First-principles data

## one Se atom on free-standing monolayer h-BN with a divacancy
HSE06-D3(BJ) on r2SCAN+rVV10 geometries results
remark: r2SCAN+rVV10 missed the one such barrier measured; bonds of the sheet break open; only between two bound sites, not for getting free; leaving the opening costs more; partly strain, at r2SCAN+rVV10's lattice constant
barrier to pass through the sheet from where it lands: 0.37 eV

## one Cu atom on free-standing monolayer 1H-WSe2 with two neighbouring empty Se columns
RPBE on r2SCAN+rVV10 geometries results
remark: not checked against measurements; leaving the opening costs more
barrier to pass through the sheet from where it lands: 1.56 eV

## one W atom on free-standing nanoporous graphene with a pore made by removing one carbon hexagon, its 6 rim atoms replaced by O
r2SCAN+rVV10 results
remark: not checked against measurements; assumes that the spin changes freely
barrier to pass through the sheet from where it lands: 0.99 eV

## lone Zr atom on a free-standing graphene membrane with a divacancy, 4 of its perimeter carbon atoms being replaced by O
rev-vdW-DF2 on r2SCAN+rVV10 geometries results
remark: not checked against measurements; leaving the opening costs more
barrier to pass through the sheet from where it lands: 1.33 eV

## Mn (single atom) / free-standing pristine 1L 1H-WS2
HSE06+rVV10 on r2SCAN+rVV10 geometries results
remark: not checked against measurements; assumes that the spin changes freely
barrier to pass through the sheet from where it lands: 3.36 eV

## one Y adatom on defective free-standing monolayer 1T-PtSe2 (one Pt vacancy)
rev-vdW-DF2 on r2SCAN+rVV10 geometries results
remark: not checked against measurements; may not be converged; the atom pulls one of the sheet's from its place; a trap on the path costs more to leave; leaving the opening costs more
barrier to pass through the sheet from where it lands (from above): 3.56 eV
barrier to pass through the sheet from where it lands (from below): 1.17 eV

## one In atom on free-standing nanoporous graphene with a pore made by removing one carbon hexagon, its 6 rim atoms replaced by N
RPBE on r2SCAN+rVV10 geometries results
remark: not checked against measurements; leaving the opening costs more
barrier to pass through the sheet from where it lands: 0.39 eV

## one Pd atom on free-standing monolayer 1H-MoS2 with Nb in place of one Mo
HSE06+rVV10 on r2SCAN+rVV10 geometries results
remark: not checked against measurements
barrier to pass through the sheet from where it lands: 4.89 eV

## single potassium adatom on suspended monolayer ZrS2 (1T polytype) without defects
rev-vdW-DF2 on r2SCAN+rVV10 geometries results
remark: not checked against measurements; may not be converged
barrier to pass through the sheet from where it lands: 5.80 eV

## lone Na atom on a free-standing graphene sheet with a 555777-type double vacancy
r2SCAN+rVV10 results
remark: not checked against measurements
barrier to pass through the sheet from where it lands: 9.02 eV

## single bismuth adatom on suspended monolayer ZrS2 (1T polytype) without defects
r2SCAN+rVV10 results
remark: not checked against measurements; may not be converged
barrier to pass through the sheet from where it lands: 3.55 eV

## one Cu atom on free-standing graphene with a single C vacancy under 2% biaxial tensile strain
RPBE on r2SCAN+rVV10 geometries results
remark: not checked against measurements; assumes that the spin changes freely; leaving the opening costs more
barrier to pass through the sheet from where it lands: 1.22 eV

## one V atom on a free-standing octahedral (1T) HfS2 monolayer missing one S atom from its upper face
rev-vdW-DF2 on r2SCAN+rVV10 geometries results
remark: not checked against measurements; assumes that the spin changes freely
barrier to pass through the sheet from where it lands (from above): 1.88 eV
barrier to pass through the sheet from where it lands (from below): 2.64 eV

## Ag adatom on a free-standing 1H-TaS2 monolayer with a V_S2 column vacancy (top and bottom S of the same column missing)
RPBE on rev-vdW-DF2 geometries results
remark: not checked against measurements; assumes that the spin changes freely
barrier to pass through the sheet from where it lands: 2.12 eV

## one Li atom on a free-standing octahedral (1T) ZrS2 monolayer missing one S atom from its upper face
rev-vdW-DF2 on r2SCAN+rVV10 geometries results
remark: not checked against measurements
barrier to pass through the sheet from where it lands (from above): 2.02 eV
barrier to pass through the sheet from where it lands (from below): 1.94 eV

## one Sn atom on free-standing monolayer 1H-MoS2 with a 21.8° tilt boundary of pentagons and heptagons, with S-S bonds
HSE06+rVV10 on r2SCAN+rVV10 geometries results
remark: not checked against measurements; the top is a crossing of two electronic states; assumes that the spin changes freely
barrier to pass through the sheet from where it lands: 1.62 eV

## one yttrium atom on a suspended hexagonal BN single layer containing a double vacancy
HSE06+rVV10 on r2SCAN+rVV10 geometries results
remark: not checked against measurements; leaving the opening costs more
barrier to pass through the sheet from where it lands: 2.10 eV

## single Fe atom on free-standing ML 1H-MoS2 with an in-plane S divacancy, both vacancies in the top face at adjacent sites
RPBE on r2SCAN+rVV10 geometries results
remark: not checked against measurements; assumes that the spin changes freely
barrier to pass through the sheet from where it lands (from above): 2.88 eV
barrier to pass through the sheet from where it lands (from below): 1.40 eV

## one Mn atom on free-standing monolayer 1T-TiS2 with one S vacancy in the upper face
rev-vdW-DF2 on r2SCAN+rVV10 geometries results
remark: not checked against measurements
barrier to pass through the sheet from where it lands (from above): 1.73 eV
barrier to pass through the sheet from where it lands (from below): 1.64 eV

## Au adatom on a free-standing 1T-ZrS2 monolayer with a nearest-neighbour S divacancy across the layer, one vacancy in the top and one in the bottom face
RPBE on r2SCAN+rVV10 geometries results
remark: not checked against measurements; the empty opening is metastable; leaving the opening costs more
barrier to pass through the sheet from where it lands: 1.41 eV

## 1H-WS2 monolayer, free-standing, with one top-side S point vacancy and one Bi atom
r2SCAN+rVV10 results
remark: not checked against measurements
barrier to pass through the sheet from where it lands (from above): 9.47 eV
barrier to pass through the sheet from where it lands (from below): 7.12 eV

## Bi adatom on a free-standing 1H-MoS2 monolayer with two neighbouring V_S2 column vacancies, top and bottom S missing in each
RPBE on r2SCAN+rVV10 geometries results
remark: not checked against measurements
barrier to pass through the sheet from where it lands: 4.05 eV

## Ga adatom on a free-standing 1H-WS2 monolayer with a V_S2 column vacancy (top and bottom S of the same column missing)
rev-vdW-DF2 on r2SCAN+rVV10 geometries results
remark: not checked against measurements
barrier to pass through the sheet from where it lands: 3.88 eV

## W adatom on a free-standing 1T-TiS2 monolayer with a nearest-neighbour S divacancy across the layer, one vacancy in the top and one in the bottom face
rev-vdW-DF2 on r2SCAN+rVV10 geometries results
remark: not checked against measurements; the empty opening is metastable; a trap on the path costs more to leave; assumes that the spin changes freely
barrier to pass through the sheet from where it lands: 1.11 eV